Task: estimate the r2SCAN result for La substituting for Mg in MgZnO2 (P4/mmm) (1 in 8).
Answer: lattice parameter a 3.082 Å, unit-cell parameter c 4.342 Å, mean distance between the dopant and its 6 nearest neighbours 2.345 Å and volumetric strain based on volume per atom 8.281 %

When MoO3 (Pnma) is measured, the ionisation energy is 9.5 eV.
Task: estimate the rev-vdW-DF2 result for an isolated sheet of ε-MoO$_3$ (layer count 2).
Answer: ionization potential (IP) 8.68 eV

Q: What does MACE-MPA-0 (machine-learned potential) give for Ta substituting for Ti in C49 TiSi2 (Cmcm) (1 in 10)?
A: The substitution energy E$_{sub}$ is 0.51 eV.

Q: What does PW91 give for Ge3 N8 Si3 (R3)?
A: The calculated maximum gap around the Fermi energy is 3.108 eV and the calculated electronic gap between occupied and empty levels is 3.108 eV.

Q: What does SCAN give for Al1 Ge1 Si2 Ti2 (C2) (remark: doubtful: it includes the strain energy of another functional's geometry)?
A: The enthalpy of mixing ΔH$_{mix}$ from the Fdd2 end members TiSiGe and TiAlSi is -11.64 meV per atom.

Q: What does r2SCAN give for Ga2 Te5 (I4/m)?
A: The atomic volume is 32.6 Å3/atom.

Q: What does PET-OMat-S (machine-learned potential) give for the (0001) surface of beta-MoSi2 (P6222) (8.8 Å film)?
A: The surface energy σ is 1.71 J/m2.

Q: What does PET-OMAD-S (machine-learned potential) give for a (010)-oriented La1 O4 Ta1 surface (Cmc2$_1$) (d$_{slab}$ = 7.5 Å)?
A: The surface energy σ is 0.45 J/m2.